DFT results

CH3CH(CH3)CH3_ads on ruthenium (0001) by rev-vdW-DF2 => nearest surface Ru distance from adsorbate H 2.01 Å, C-C bond length of the adsorbed species 1.52 Å, intramolecular C–H bond length of the adsorbed species 1.15 Å